Computed values

| Formula | Space group | Method | Result | measured |
|---|---|---|---|---|
| calcium vanadium oxide CaV2O5 | Pmmn, #59 | Boltzmann equation in the hybrid HSE06 | share of the lattice thermal conductivity that is tunnelling between modes at 300 K by the Boltzmann equation in HSE06 5.74 %; mean width of the phonons, as a share of their frequency, at 300 K by the Boltzmann equation in HSE06 1.84 % | - |
| lanthanum borate | Pnma, #62 | Boltzmann equation in the hybrid HSE06 | share of the lattice thermal conductivity that is tunnelling between modes at 300 K by the Boltzmann equation in HSE06 10.71 %; ratio of the best direction's lattice thermal conductivity to the worst's at 300 K by the Boltzmann equation in HSE06 1.02; lattice thermal conductivity in its worst direction at 300 K by the Boltzmann equation in HSE06 3.13 W/(m K); mean width of the phonons, as a share of their frequency, in HSE06 at 300 K 3.1 %; mean lattice thermal conductivity in HSE06 at 300 K 3.16 W/(m K) | - |
| lithium nickel oxide Li3Ni5O10 | P1, #1 | Boltzmann equation in the hybrid HSE06 | share of the lattice thermal conductivity that is tunnelling between modes at 300 K by the Boltzmann equation in HSE06 7.89 %; mean width of the phonons, as a share of their frequency, at 300 K by the Boltzmann equation in HSE06 2.14 % | - |
| Ag2MgSiSe3S | Cm | Boltzmann equation in the hybrid HSE06 | share of the lattice thermal conductivity that is tunnelling between modes at 300 K by the Boltzmann equation in HSE06 12.64 %; ratio of the best direction's lattice thermal conductivity to the worst's at 300 K by the Boltzmann equation in HSE06 1.29; lattice thermal conductivity in its worst direction at 300 K by the Boltzmann equation in HSE06 0.96 W/(m K); mean width of the phonons, as a share of their frequency, at 300 K by the Boltzmann equation in HSE06 4.78 %; mean lattice thermal conductivity in HSE06 at 300 K 1.09 W/(m K) | - |
| Cu2CdSnTe2S2 | Fmm2, #42 | Boltzmann equation in the hybrid HSE06 | share of the lattice thermal conductivity that is tunnelling between modes at 300 K by the Boltzmann equation in HSE06 2.67 %; ratio of the lattice thermal conductivity in HSE06 at 300 K in the best direction to that in the worst 1.32; lattice thermal conductivity in HSE06 at 300 K in the worst direction 2.80 W/(m K); mean width of the phonons, as a share of their frequency, in HSE06 at 300 K 3.5 %; mean lattice thermal conductivity at 300 K by the Boltzmann equation in HSE06 3.29 W/(m K) | - |
| potassium hafnium oxide K4Hf5O12 | P-3m1, #164 | Boltzmann equation in the hybrid HSE06 | share of the lattice thermal conductivity that is tunnelling between modes at 300 K by the Boltzmann equation in HSE06 11.35 %; ratio of the best direction's lattice thermal conductivity to the worst's at 300 K by the Boltzmann equation in HSE06 1.32; lattice thermal conductivity in its worst direction at 300 K by the Boltzmann equation in HSE06 3.82 W/(m K); mean width of the phonons, as a share of their frequency, at 300 K by the Boltzmann equation in HSE06 2.48 %; mean lattice thermal conductivity in HSE06 at 300 K 4.63 W/(m K) | - |
| barium hafnium nitride BaHfN2 | P4/nmm, #129 | Boltzmann equation in the hybrid HSE06 | share of the lattice thermal conductivity that is tunnelling between modes at 300 K by the Boltzmann equation in HSE06 3.10 %; ratio of the best direction's lattice thermal conductivity to the worst's at 300 K by the Boltzmann equation in HSE06 1.87; lattice thermal conductivity in its worst direction at 300 K by the Boltzmann equation in HSE06 3.83 W/(m K); mean width of the phonons, as a share of their frequency, at 300 K by the Boltzmann equation in HSE06 1.75 %; mean lattice thermal conductivity in HSE06 at 300 K 6 W/(m K) | - |
| Mg4GeSi | R-3m | Boltzmann equation in the hybrid HSE06 | share of the lattice thermal conductivity that is tunnelling between modes at 300 K by the Boltzmann equation in HSE06 3.37 %; ratio of the best direction's lattice thermal conductivity to the worst's at 300 K by the Boltzmann equation in HSE06 1.12; lattice thermal conductivity in its worst direction at 300 K by the Boltzmann equation in HSE06 6.08 W/(m K); mean width of the phonons, as a share of their frequency, at 300 K by the Boltzmann equation in HSE06 1.41 %; mean lattice thermal conductivity in HSE06 at 300 K 6.6 W/(m K) | - |
| MgSb4O9 | P2/c, #13 | Boltzmann equation in the hybrid HSE06 | share of the lattice thermal conductivity that is tunnelling between modes at 300 K by the Boltzmann equation in HSE06 8.56 %; ratio of the lattice thermal conductivity in HSE06 at 300 K in the best direction to that in the worst 1.83; lattice thermal conductivity in HSE06 at 300 K in the worst direction 3.69 W/(m K); mean width of the phonons, as a share of their frequency, in HSE06 at 300 K 2.1 %; mean lattice thermal conductivity at 300 K by the Boltzmann equation in HSE06 5.12 W/(m K) | - |
| strontium platinum oxide Sr4PtO6 | R-3c, #167 | Boltzmann equation in the hybrid HSE06 | share of the lattice thermal conductivity that is tunnelling between modes at 300 K by the Boltzmann equation in HSE06 11.10 %; ratio of the best direction's lattice thermal conductivity to the worst's at 300 K by the Boltzmann equation in HSE06 1.15; lattice thermal conductivity in its worst direction at 300 K by the Boltzmann equation in HSE06 3.13 W/(m K); mean width of the phonons, as a share of their frequency, at 300 K by the Boltzmann equation in HSE06 2.01 %; mean lattice thermal conductivity in HSE06 at 300 K 3.29 W/(m K) | - |
| orthorhombic perovskite neodymium scandate | - | Boltzmann equation in the hybrid HSE06 | share of the lattice thermal conductivity that is tunnelling between modes at 300 K by the Boltzmann equation in HSE06 8.34 %; ratio of the best direction's lattice thermal conductivity to the worst's at 300 K by the Boltzmann equation in HSE06 1.17; lattice thermal conductivity in its worst direction at 300 K by the Boltzmann equation in HSE06 4.69 W/(m K); mean width of the phonons, as a share of their frequency, at 300 K by the Boltzmann equation in HSE06 2.60 %; mean lattice thermal conductivity in HSE06 at 300 K 4.96 W/(m K) | - |
| copper indium aluminum sulfide CuInAl4S8 | R3m, #160 | Boltzmann equation in the hybrid HSE06 | share of the lattice thermal conductivity that is tunnelling between modes at 300 K by the Boltzmann equation in HSE06 7.56 %; ratio of the best direction's lattice thermal conductivity to the worst's at 300 K by the Boltzmann equation in HSE06 1.21; lattice thermal conductivity in its worst direction at 300 K by the Boltzmann equation in HSE06 4.10 W/(m K); mean width of the phonons, as a share of their frequency, at 300 K by the Boltzmann equation in HSE06 2.22 %; mean lattice thermal conductivity in HSE06 at 300 K 4.4 W/(m K) | - |
| chalcopyrite zinc germanium phosphide | I-42d, #122 | Boltzmann equation in the hybrid HSE06 | share of the lattice thermal conductivity that is tunnelling between modes at 300 K by the Boltzmann equation in HSE06 0.45 %; ratio of the best direction's lattice thermal conductivity to the worst's at 300 K by the Boltzmann equation in HSE06 1.05; lattice thermal conductivity in its worst direction at 300 K by the Boltzmann equation in HSE06 40.09 W/(m K); mean width of the phonons, as a share of their frequency, at 300 K by the Boltzmann equation in HSE06 0.73 %; mean lattice thermal conductivity in HSE06 at 300 K 40.7 W/(m K) | thermal conductivity 0.35 W/(cm K) (chalcopyrite, single crystal) |
| Ruddlesden-Popper barium orthostannate | - | Boltzmann equation in the hybrid HSE06 | share of the lattice thermal conductivity that is tunnelling between modes at 300 K by the Boltzmann equation in HSE06 4.23 %; ratio of the lattice thermal conductivity in HSE06 at 300 K in the best direction to that in the worst 1.36; lattice thermal conductivity in HSE06 at 300 K in the worst direction 4.22 W/(m K); mean width of the phonons, as a share of their frequency, in HSE06 at 300 K 2.6 %; mean lattice thermal conductivity at 300 K by the Boltzmann equation in HSE06 5.24 W/(m K) | - |
| magnesium orthotellurate | R-3, #148 | Boltzmann equation in the hybrid HSE06 | share of the lattice thermal conductivity that is tunnelling between modes at 300 K by the Boltzmann equation in HSE06 8.22 %; ratio of the best direction's lattice thermal conductivity to the worst's at 300 K by the Boltzmann equation in HSE06 1.00; lattice thermal conductivity in its worst direction at 300 K by the Boltzmann equation in HSE06 7.53 W/(m K); mean width of the phonons, as a share of their frequency, at 300 K by the Boltzmann equation in HSE06 1.79 %; mean lattice thermal conductivity at 300 K by the Boltzmann equation in HSE06 7.54 W/(m K); mean lattice thermal conductivity in HSE06 at 300 K in grains of 20 nm 3.33 W/(m K) | - |
| strontium iron nitride SrFeN2 | P-1, #2 | Boltzmann equation in the hybrid HSE06 | share of the lattice thermal conductivity that is tunnelling between modes at 300 K by the Boltzmann equation in HSE06 11.28 %; mean width of the phonons, as a share of their frequency, at 300 K by the Boltzmann equation in HSE06 2.96 % | - |
| yttrium hafnium oxide Y2HfO5 | Cmcm, #63 | Boltzmann equation in the hybrid HSE06 | share of the lattice thermal conductivity that is tunnelling between modes at 300 K by the Boltzmann equation in HSE06 3.09 %; ratio of the best direction's lattice thermal conductivity to the worst's at 300 K by the Boltzmann equation in HSE06 1.58; lattice thermal conductivity in its worst direction at 300 K by the Boltzmann equation in HSE06 8.10 W/(m K); mean width of the phonons, as a share of their frequency, at 300 K by the Boltzmann equation in HSE06 1.65 %; mean lattice thermal conductivity at 300 K by the Boltzmann equation in HSE06 10.95 W/(m K); mean lattice thermal conductivity in HSE06 at 300 K in grains of 20 nm 3.89 W/(m K) | - |
| GeV3O9 | Cc, #9 | Boltzmann equation in the hybrid HSE06 | share of the lattice thermal conductivity that is tunnelling between modes at 300 K by the Boltzmann equation in HSE06 39.36 %; mean width of the phonons, as a share of their frequency, at 300 K by the Boltzmann equation in HSE06 4.28 % | - |
| CaLaCoNbO6 | Pc | Boltzmann equation in the hybrid HSE06 | share of the lattice thermal conductivity that is tunnelling between modes at 300 K by the Boltzmann equation in HSE06 19.69 %; mean width of the phonons, as a share of their frequency, at 300 K by the Boltzmann equation in HSE06 3.24 % | - |
| lanthanum tantalum oxide LaTa3O9 | Pnma, #62 | Boltzmann equation in the hybrid HSE06 | share of the lattice thermal conductivity that is tunnelling between modes at 300 K by the Boltzmann equation in HSE06 23.73 %; mean width of the phonons, as a share of their frequency, at 300 K by the Boltzmann equation in HSE06 2.65 % | - |
| barium yttrium indium telluride Ba2YInTe5 | Cmc2_1, #36 | Boltzmann equation in the hybrid HSE06 | share of the lattice thermal conductivity that is tunnelling between modes at 300 K by the Boltzmann equation in HSE06 11.00 %; ratio of the lattice thermal conductivity in HSE06 at 300 K in the best direction to that in the worst 3.4; lattice thermal conductivity in HSE06 at 300 K in the worst direction 0.50 W/(m K); mean width of the phonons, as a share of their frequency, in HSE06 at 300 K 2.1 %; mean lattice thermal conductivity at 300 K by the Boltzmann equation in HSE06 0.97 W/(m K) | - |
| ilmenite-type MgSnO3 | R-3 | Boltzmann equation in the hybrid HSE06 | share of the lattice thermal conductivity that is tunnelling between modes at 300 K by the Boltzmann equation in HSE06 2.32 %; ratio of the best direction's lattice thermal conductivity to the worst's at 300 K by the Boltzmann equation in HSE06 1.10; lattice thermal conductivity in its worst direction at 300 K by the Boltzmann equation in HSE06 12.06 W/(m K); mean width of the phonons, as a share of their frequency, at 300 K by the Boltzmann equation in HSE06 1.35 %; mean lattice thermal conductivity at 300 K by the Boltzmann equation in HSE06 12.86 W/(m K); mean lattice thermal conductivity in HSE06 at 300 K in grains of 20 nm 3.99 W/(m K) | MgSnO3 (phase not stated): thermal conductivity 0.0808 W/(cm K), or 8.08 W/(m K) (321.7 K, bulk density 5.18 g/cm3, water absorption 0.26%) |
| zinc platinum oxide ZnPtO3 | R-3, #148 | Boltzmann equation in the hybrid HSE06 | share of the lattice thermal conductivity that is tunnelling between modes at 300 K by the Boltzmann equation in HSE06 2.05 %; ratio of the lattice thermal conductivity in HSE06 at 300 K in the best direction to that in the worst 2.05; lattice thermal conductivity in HSE06 at 300 K in the worst direction 7.55 W/(m K); mean width of the phonons, as a share of their frequency, in HSE06 at 300 K 1.0 %; mean lattice thermal conductivity at 300 K by the Boltzmann equation in HSE06 12.84 W/(m K) | - |
| titanium vanadium oxide TiV2O4 | Fd-3m, #227 | Boltzmann equation in the hybrid HSE06 | share of the lattice thermal conductivity that is tunnelling between modes at 300 K by the Boltzmann equation in HSE06 2.13 %; mean width of the phonons, as a share of their frequency, at 300 K by the Boltzmann equation in HSE06 0.94 % | - |